Relaxed structures from a DFT study of Zn on Hf's site near the interface of amorphous HfO2 on amorphous InGaZn4O7

They can include metastable forms and reference structures, such as a clean host or a free molecule. Learned potentials proposed many of the starting structures, and made any amorphous part.

A periodic cell (Ga22Hf79In22O314Zn89, charge -2), relaxed in HSE06:
526
Lattice="11 11 0 -11 11 0 0 0 26.5684" pbc="T T T"
O -6.587 8.631 0.064
O 4.357 8.601 0.22
O -0.025 7.133 0.542
O -0.047 18.117 0.534
O 2.967 17.482 0.627
O 2.943 6.497 0.66
In 1.464 2.505 0.849
O -4.197 8.978 0.862
O -1.268 9.503 0.864
In 1.455 13.526 0.856
O -1.286 20.503 0.869
O 6.743 8.967 0.961
Zn 0.193 10.779 1.036
Zn 0.164 21.781 1.041
Zn -3.652 7.106 1.078
Zn -3.66 18.106 1.086
O -4.819 5.547 1.324
Zn -8.135 8.388 1.332
O -4.84 16.554 1.31
Zn -5.088 12.797 1.382
O 1.285 4.465 1.472
Zn 2.83 8.357 1.484
O -9.133 9.966 1.505
In -2.995 10.524 1.521
O -5.835 10.984 1.472
Zn 5.894 12.803 1.453
O 1.303 15.498 1.453
O 1.83 9.945 1.635
In 7.979 10.505 1.555
O 5.151 10.989 1.569
Zn 4.415 17.015 1.928
O -0.135 1.576 2.03
Zn 4.415 6.053 1.966
O -0.13 12.591 2.015
Zn -7.666 11.07 2.149
Zn -0.822 7.928 2.166
Zn 3.304 11.07 2.201
Zn -0.829 18.919 2.164
O -3.17 12.431 2.267
O 7.82 12.432 2.268
Zn -5.437 9.189 2.421
Zn 5.526 9.138 2.547
O -8.373 12.864 2.473
O 2.62 12.886 2.484
O -5.576 14.198 2.6
O 5.403 14.24 2.635
O -2.108 4.112 2.702
Zn -4.083 4.383 2.716
O -2.108 15.123 2.686
Zn -4.092 15.376 2.69
Ga -1.698 2.352 2.767
O -2.561 7.233 2.767
O -6.731 7.843 2.787
Ga -1.696 13.364 2.753
O -2.564 18.24 2.777
O 4.226 7.8 2.929
Zn 1.482 5.168 3.209
Zn 1.482 16.193 3.204
O -3.943 9.963 3.543
O 3.461 5.404 3.608
O 7.056 9.963 3.589
O 3.46 16.474 3.62
Zn 0.99 1.841 3.717
O 0.115 6.496 3.67
Zn 0.984 12.855 3.727
In -7.257 14.208 3.719
O 0.117 17.505 3.671
In 3.729 14.227 3.753
O -0.753 9.161 3.924
O -0.722 20.167 3.924
O -7.009 10.57 4.001
In -1.953 5.701 4.124
O 3.973 10.589 4.054
In -1.964 16.701 4.122
O 1.728 3.52 4.435
Zn -2.8 8.647 4.372
Zn 8.219 8.661 4.411
Zn -5.213 11.22 4.387
Zn 5.775 11.206 4.425
O 1.726 14.551 4.435
O -1.049 1.871 4.506
O -1.042 12.879 4.491
Ga 3.719 18.155 4.472
O -3.907 4.883 4.642
Ga 3.604 7.024 4.63
O 2.176 8.345 4.612
O -3.92 15.88 4.619
O 2.219 19.34 4.624
Zn -0.873 10.938 4.714
Zn 10.133 10.935 4.729
Ga 0.391 7.946 4.781
Ga 0.419 18.944 4.783
O -5.995 13.072 5.042
O -9.717 11.308 5.103
O 1.262 11.304 5.108
O 5.003 13.078 5.06
Ga -8.253 10.045 5.178
Ga 2.718 10.023 5.19
Zn -4.647 14.367 5.49
Zn 6.351 14.371 5.501
O -2.72 7.199 5.658
O -5.935 7.419 5.673
O 5.026 7.371 5.744
O -2.733 18.19 5.666
Zn 1.038 4.676 5.902
O -0.966 4.956 5.862
Zn 1.003 15.66 5.934
O -0.991 15.944 5.861
Zn -1.448 3.056 6.098
Zn -4.481 6.153 6.095
O 8.897 10.432 6.126
O -2.091 10.451 6.129
Zn -1.451 14.047 6.095
Zn -4.482 17.146 6.083
O 2.373 6.078 6.232
O 5.993 10.832 6.412
O -4.979 10.866 6.376
O 2.253 17.022 6.444
O 0.077 7.933 6.587
O 0.045 18.939 6.573
Ga 1.188 1.353 6.655
Ga 1.179 12.326 6.673
O -3.24 13.43 6.746
O 7.756 13.42 6.744
Zn -5.65 9.004 6.771
Zn 5.306 8.95 6.848
Zn -6.332 12.307 6.776
Zn 4.664 12.298 6.785
O 0.45 2.991 6.925
O 3.264 9.494 6.909
O -7.65 9.589 6.884
O 0.439 13.963 6.936
O -5.641 15.504 6.894
O 5.344 15.527 6.904
Ga -3.319 11.524 6.958
Ga 7.666 11.504 6.957
In -1.547 6.571 7.317
In -1.553 17.567 7.322
Zn -0.833 9.566 7.362
O 2.848 12.116 7.42
O -8.153 12.172 7.427
Zn -0.831 20.57 7.376
Zn 3.719 5.33 7.464
Zn 3.679 16.277 7.516
Zn 2.005 7.673 7.553
O 0.133 0.285 7.721
O 0.128 11.267 7.746
Zn 1.883 18.549 7.658
O -3.381 5.542 7.983
O -3.377 16.542 7.994
O -4.677 8.349 8.369
O 6.281 8.337 8.435
In -4.422 14.68 8.436
In 6.567 14.667 8.432
Ga 2.661 10.449 8.508
Ga -8.332 10.457 8.473
O -5.757 13.037 8.507
O 5.241 13.019 8.513
Zn 0.634 3.895 8.719
O -0.332 5.578 8.725
O -1.637 8.398 8.745
Zn 0.646 14.892 8.726
O -0.314 16.585 8.726
O 3.496 6.883 8.774
O -3.316 11.266 8.764
O 7.695 11.255 8.761
O -1.618 19.395 8.758
O 1.464 20.076 8.836
O 2.595 4.158 8.914
O 1.465 9.077 8.884
O 2.606 15.132 8.946
O 3.495 17.889 8.902
Zn 3.326 13.348 9.232
Zn -7.684 13.366 9.204
Ga 0.259 0.925 9.45
Zn -6.378 8.356 9.498
Ga 0.249 11.925 9.47
In -4.265 6.467 9.615
O 4.186 10.242 9.64
O -6.806 10.257 9.611
Zn 5.739 11.524 9.63
Zn -5.264 11.556 9.628
In -4.257 17.5 9.618
Zn 4.564 8.308 9.696
O -0.307 2.592 9.812
In 7.702 9.348 9.837
In -3.326 9.354 9.82
O -8.947 11.761 9.84
O 2.05 11.786 9.845
O -0.313 13.596 9.818
O -5.638 15.936 10.048
O 5.363 15.898 10.038
In -0.11 8.95 10.272
In -0.063 19.952 10.307
In 3.306 5.549 10.421
O -0.899 10.889 10.4
O 10.124 10.891 10.395
Zn 8.269 12.362 10.432
O -3.641 14.128 10.41
O 7.377 14.129 10.39
Ga -0.73 5.934 10.455
Zn -2.745 12.355 10.459
In 3.316 16.504 10.485
Ga -0.715 16.933 10.462
O -2.572 6.119 10.872
O -4.931 7.991 10.87
O 6.223 8.046 10.94
O -2.558 17.118 10.866
O -6.937 13.119 11.039
O 0.542 18.129 11.05
O 0.48 7.154 11.073
O -4.109 10.998 11.105
O 6.925 11.01 11.104
O 4.089 13.098 11.053
Zn -5.44 14.375 11.368
Zn 5.585 14.35 11.379
O -2.079 8.882 11.49
In -7.662 10.988 11.546
O -2.011 19.872 11.496
Zn -2.559 4.266 11.616
O 3.74 7.319 11.582
In 3.325 11.012 11.562
Zn -2.572 15.278 11.634
O -0.542 4.562 11.689
O -0.572 15.566 11.707
Zn -0.251 2.624 11.778
Zn -0.237 13.639 11.779
O -9.398 9.806 11.929
O 1.563 9.891 11.957
O 2.415 4.709 12.13
Zn 2.027 8.034 12.117
O 2.302 15.617 12.099
O 3.715 17.928 12.074
Zn 2.051 18.953 12.181
Zn -1.559 10.616 12.277
Zn 9.419 10.637 12.254
O -1.915 12.594 12.311
O 9.072 12.617 12.309
Zn -8.255 13.701 12.386
Zn 2.76 13.69 12.425
Zn -2.687 7.391 12.549
Zn -2.722 18.401 12.53
Ga -5.834 7.956 12.601
Ga 5.169 8.014 12.604
O -6.271 9.743 12.58
O 4.733 9.815 12.624
O 1.038 1.838 12.943
Zn -4.616 10.789 12.969
Zn 6.39 10.836 12.955
O 1.021 12.867 12.973
Zn 0.564 5.485 13.062
Zn 0.536 16.458 13.091
O -5.854 15.005 13.189
O 5.131 15.035 13.164
O -4.44 7.047 13.425
O 6.53 7.004 13.407
O -2.831 4.109 13.523
O -7.246 11.929 13.451
O 3.695 11.987 13.467
O -2.814 15.09 13.553
O 1.473 7.133 13.72
Zn -9.954 10.846 13.685
Zn 1.051 10.872 13.716
Zn 3.469 16.114 13.655
Zn 3.477 4.974 13.79
O -1.406 6.642 13.837
O -4.447 12.621 13.812
O 6.535 12.655 13.79
O 1.38 18.126 13.79
O -0.79 9.951 13.91
Ga -2.717 13.265 13.887
Ga 8.27 13.292 13.904
O -1.449 17.646 13.86
O -0.8 20.979 13.885
Zn -4.524 5.096 13.972
Zn -4.498 16.079 13.97
O 7.175 9.588 14.244
Zn -0.225 8.097 14.329
O -3.8 9.612 14.305
Zn -0.282 19.123 14.341
O 2.931 3.139 14.395
O 2.949 14.223 14.428
O -0.066 4.252 14.581
O 4.508 8.122 14.602
Zn -6.919 10.258 14.615
Zn 4.07 10.298 14.621
O -0.08 15.262 14.64
O -6.482 8.208 14.714
Hf -6.187 13.221 14.699
Hf 4.8 13.25 14.708
O -8.806 9.72 14.884
O 2.208 9.711 14.894
Hf 1.099 2.663 14.983
Hf 1.128 13.684 14.989
O -1.676 12.53 15.207
O 9.341 12.521 15.178
Hf -1.74 5.217 15.295
Hf -1.727 16.259 15.346
Hf 2.601 7.694 15.417
Hf -2.218 10.286 15.44
Hf 8.714 10.345 15.369
Hf 2.574 18.723 15.435
O 3.066 5.728 15.505
Hf 6.504 7.832 15.515
Hf -4.465 7.855 15.54
O 3.103 16.772 15.461
O -3.73 5.888 15.593
O -10.03 11.82 15.564
O 0.978 11.836 15.572
O -3.736 16.883 15.604
O -6.222 11.689 16.026
O 4.734 11.699 16.02
O -5.937 14.766 16.047
O 5.108 14.785 16.048
O -2.525 19.327 16.048
O 0.659 7.878 16.114
O -2.509 8.325 16.125
O -2.822 3.704 16.169
O -2.812 14.761 16.228
O 0.635 18.99 16.163
O 7.486 11.508 16.482
O -3.426 11.446 16.589
O -0.797 21.007 16.631
O -0.708 9.945 16.698
O 1.806 3.282 16.786
O 1.816 14.314 16.804
O 5.848 9.14 16.923
Hf 1.341 10.248 16.869
Hf -9.722 10.264 16.854
O -1.226 5.97 17.044
O -5.58 6.621 16.998
O 5.417 6.608 17.018
O -5.12 9.131 17
O 2.95 8.761 17.147
Hf 3.387 15.633 17.144
O -1.169 17.032 17.115
Hf 3.345 4.618 17.211
O -8.108 8.782 17.195
Hf -2.257 13.084 17.235
Hf 8.703 13.041 17.263
Hf -4.381 4.74 17.376
Hf -4.417 15.719 17.375
Hf -0.815 7.927 17.511
Hf -0.947 19.042 17.45
Hf -5.145 11.085 17.681
Hf 5.816 11.138 17.73
O 1.916 11.708 18.04
O -0.746 3.491 18.06
O -9.056 11.674 18.051
O -0.753 14.511 18.059
Hf -6.513 7.946 18.178
Hf 4.552 8.044 18.181
O -0.799 1.034 18.268
O -0.857 12.026 18.316
O -3.763 13.844 18.329
O 2.979 17.253 18.297
O 2.952 6.236 18.35
O 7.332 14.002 18.371
Hf 0.908 2.281 18.498
Hf 0.917 13.313 18.506
O -6.115 15.258 18.517
O 4.917 15.361 18.481
O 0.536 9.203 18.616
O -3.283 5.888 18.747
O -3.311 16.772 18.716
O 0.252 20.402 18.668
O 8.641 8.673 18.804
O -2.174 8.652 18.926
O 7.604 11.412 18.901
O -6.251 9.885 18.964
O 4.828 9.907 18.99
O 0.151 6.603 19.142
O -3.545 11.279 19.053
O 5.189 12.632 19.085
O 2.329 3.803 19.161
Hf -1.421 5.069 19.174
O -5.918 12.489 19.228
O 2.363 14.817 19.172
Hf -1.449 16.102 19.192
O 0.317 17.87 19.339
Hf 9.407 10.577 19.538
Hf -1.693 10.613 19.577
O -5.363 7.41 19.813
O 5.646 7.448 19.856
Hf 1.817 5.686 20.056
Hf -6.832 14.226 20.118
Hf 4.253 14.192 20.053
Hf 1.873 16.68 20.068
Hf -3.315 7.625 20.237
Hf 7.673 7.747 20.313
Hf -3.809 13.005 20.34
Hf 7.221 12.974 20.336
Hf 1.188 8.954 20.442
O -2.345 14.641 20.377
Hf 1.08 19.759 20.369
O 0.678 1.988 20.51
O -2.335 3.623 20.454
O -8.572 10.289 20.548
O 2.396 10.451 20.506
Zn 4.346 11.002 20.522
O 0.651 13.041 20.506
Hf -6.624 10.958 20.568
O 2.766 18.565 20.615
O 2.705 7.569 20.665
O -0.051 15.686 20.726
O -0.041 4.634 20.752
O 9.02 12.085 20.846
O -2.008 6.371 20.947
O -2.034 12.144 20.855
O -2.022 17.417 20.924
O -0.179 10.374 21.002
O 8.589 9.413 21.146
O -5.116 14.437 21.12
O 5.928 14.433 21.118
O -0.043 21.364 21.072
O 3.515 4.944 21.175
O -7.656 12.644 21.21
O 3.384 12.779 21.18
O 3.592 16.033 21.182
O -2.667 9.512 21.278
O 6.177 11.501 21.35
O -4.831 11.519 21.453
Hf -0.943 2.708 21.558
Hf -0.968 13.74 21.557
Hf -6.291 7.336 21.651
Hf 4.686 7.518 21.673
Hf -9.409 11.672 21.838
Hf 1.719 11.834 21.809
O -6.229 9.404 21.855
O -0.048 7.989 22.048
O -4.255 7.913 22.121
O 4.506 9.456 22.054
O 0 18.997 22.062
O 6.7 8.203 22.168
O 1.368 5.936 22.314
O 1.413 16.937 22.313
Hf -0.772 5.858 22.449
Hf -0.771 16.913 22.455
O 5.846 5.992 22.58
Hf -4.335 9.979 22.647
O -5.27 5.861 22.686
O 7.811 13.465 22.703
O -3.177 13.563 22.657
Hf -1.063 9.866 22.821
Hf 9.796 9.868 22.785
Hf 6.231 10.209 22.801
O -0.15 1.155 22.94
O 1.571 9.742 22.92
O -0.1 12.18 22.933
O 1.75 3.309 23.017
O -9.235 9.716 23.018
O 1.743 14.244 22.97
Hf 6.547 15.042 22.983
Hf -4.454 15.132 22.968
Hf 2.968 4.748 23.141
Hf 2.969 15.673 23.106
O -0.711 3.909 23.203
O -0.696 14.954 23.182
O 3.539 7.125 23.322
O -2.728 5.459 23.449
Hf 1.532 7.708 23.417
O 3.586 18.3 23.357
O 8.153 10.8 23.517
O -2.688 10.887 23.53
O -2.716 16.508 23.461
Hf 1.559 18.719 23.453
O -6.37 14.552 23.641
O 4.627 14.486 23.673
O -2.121 19.218 23.738
O -2.153 8.277 23.779
O -8.672 12.026 23.795
O 2.447 11.991 23.773
Hf 7.102 7.151 24.039
Hf -3.869 7.064 24.079
O -5.276 11.64 24.244
O 5.648 11.606 24.266
Hf 0.564 2.467 24.478
O -0.012 6.735 24.48
O -4.896 8.907 24.454
Hf 0.512 13.489 24.486
O -0.016 17.709 24.476
O 5.879 8.832 24.585
Hf -3.256 12.515 24.591
Hf 7.789 12.466 24.631
O -0.185 9.663 24.728
O -0.209 20.662 24.674
Hf -6.946 12.915 24.832
O 2.485 16.665 24.838
Zn -1.859 4.107 24.895
O 2.475 5.681 24.911
Hf 1.841 10.457 24.925
Hf 4.034 12.92 24.91
Zn -1.879 15.16 24.873
Hf -9.152 10.428 24.988
O 7.191 14.533 24.989
O -3.827 14.583 24.952
O -1.447 2.05 25.104
O -1.469 13.115 25.077
O 5.602 6.113 25.214
O 2.242 8.469 25.184
O -5.372 6.133 25.276
O 2.132 19.396 25.299
Hf -7.074 7.153 25.436
Hf 3.929 7.186 25.46
O 2.393 2.902 25.62
Hf -1.137 8.096 25.623
O 2.362 13.923 25.608
Hf -1.127 19.1 25.602
O -0.023 4.097 25.742
O -7.33 11.037 25.725
O -0.037 15.126 25.737
O 3.625 11.046 25.823
O -2.782 6.984 25.898
O -2.831 18.087 25.888
Hf -5.425 10.21 25.996
O 0.823 11.875 26.034
O 0.824 0.867 26.057
Hf 5.496 10.164 26.141
Zn -5.109 15.419 26.229
O 7.249 11.349 26.296
O -3.71 11.407 26.284
Zn 5.933 15.402 26.257
Hf 1.094 5.63 26.404
O -5.912 13.628 26.369
O 5.088 13.633 26.432
Hf 1.095 16.651 26.365
